First-principles data

Ru$_2$Ni (C2/c) was studied in PET-OMat-S (machine-learned potential), where its energy of formation equals 0.05 eV per atom.
HfNb2CN2 (I4mm) was studied in optPBE-vdW, where its energy of formation equals -1.24 eV per atom.
Within DFT (r2SCAN), Sn2CuIn (P4/mmm) is found to have an energy of formation of 0.31 eV per atom.
Within DFT-PBEsol, CaZr$_2$Pd$_2$ (I4/mmm) is found to have an energy of formation of -0.40 eV per atom.
Within hybrid DFT (HSE06), In3AlN3As (Cm) is found to have an energy of formation of -0.08 eV per atom.
Within RPA@r2SCAN, Cs$_2$SnH$_6$ (P$\bar{3}$m1) is found to have an energy of formation of -0.08 eV per atom.
Within DFT (r2SCAN), LaLuAg$_2$Cu$_2$Zn$_6$ (Imm2) is found to have an energy of formation of -0.26 eV per atom.
Within MACE-MPA-0 (machine-learned potential), Ca$_6$PdSb$_2$Au$_3$ (Immm) is found to have an energy of formation of -0.85 eV per atom.
Within PET-MAD-S 1.6 (machine-learned potential), Au$_3$Al (P4/mmm) is found to have an energy of formation of -0.16 eV per atom.
Within DFT (LDA), MgTiF6 (Fm-3m) (remark: doubtful: it includes the strain energy of another functional's geometry) is found to have an energy of formation of -3.71 eV per atom.
Within hybrid DFT (HSE06), SnCd$_2$SSe$_2$ (P3m1) (remark: doubtful: it includes the strain energy of another functional's geometry) is found to have an energy of formation of -0.52 eV per atom.
Within hybrid DFT (HSE06), TiPdB (P$\bar{3}$m1) (remark: doubtful: it includes the strain energy of another functional's geometry) is found to have an energy of formation of -0.84 eV per atom.
ordered NbW$_{0.5}$Mo$_{0.5}$ (P4mm) was studied in hybrid DFT (HSE06), where its energy of formation equals -0.08 eV per atom.
Within DFT (r2SCAN), CaCu2Zn2 (I4/mmm) is found to have an energy of formation of -0.16 eV per atom.
Within hybrid DFT (HSE06), Zr2HfC3 (Immm) (remark: doubtful: it includes the strain energy of another functional's geometry) is found to have an energy of formation of -1.02 eV per atom.
Within SCAN, TiNbRu$_3$Ag (Amm2) (remark: doubtful: it includes the strain energy of another functional's geometry) is found to have an energy of formation of -0.24 eV per atom.
NaSbS (P2$_1$/m) was studied in DFT-PBEsol, where its energy of formation equals -0.58 eV per atom.
Li$_3$GaI$_4$ (I4/mmm) was studied in DFT (r2SCAN), where its energy of formation equals -1.19 eV per atom.
Within hybrid DFT (HSE06), In$_2$Al$_4$P$_3$Bi$_3$ (P3m1) (remark: doubtful: it includes the strain energy of another functional's geometry) is found to have an energy of formation of -0.20 eV per atom.
Within hybrid DFT (HSE06), In3BN4 (P-43m) is found to have an energy of formation of 0.09 eV per atom.
CuIrS$_2$ (P2$_1$/m) was studied in DFT-PBEsol, where its energy of formation equals -0.32 eV per atom.
Within DFT-PBEsol, CaRh2Ge2 (I4/mmm) is found to have an energy of formation of -0.83 eV per atom.
Within MACE-MPA-0 (machine-learned potential), Sb2Se5 (C2/c) is found to have an energy of formation of -0.04 eV per atom.
Within hybrid DFT (HSE06), Ca$_2$Au$_2$Ag$_2$SiGe$_3$ (C2) is found to have an energy of formation of -0.37 eV per atom.
Pb3CdTe3S (Pmmm) was studied in SevenNet-l3i5 (machine-learned potential), where its energy of formation equals -0.41 eV per atom.
TiMoSSe$_3$ (P3m1) was studied in DFT-PBEsol (remark: doubtful: it includes the strain energy of another functional's geometry), where its energy of formation equals -0.90 eV per atom.
Within MACE-MPA-0 (machine-learned potential), CaAuGa6 (P4/mmm) is found to have an energy of formation of -0.33 eV per atom.
Within DFT (r2SCAN), La$_4$Pt$_4$SbP$_3$ (Imm2) is found to have an energy of formation of -1.48 eV per atom.
Within DFT (r2SCAN), Y$_2$HfO$_5$ (C2/c) is found to have an energy of formation of -3.82 eV per atom.
AuAg$_2$In (I4/mmm) was studied in RPA@r2SCAN, where its energy of formation equals -0.12 eV per atom.
Cd5SSe4 (I-4m2) was studied in DFT (r2SCAN), where its energy of formation equals -0.77 eV per atom.
Within r2SCAN+SOC, InY$_2$Ag (P4/mmm) is found to have an energy of formation of -0.50 eV per atom.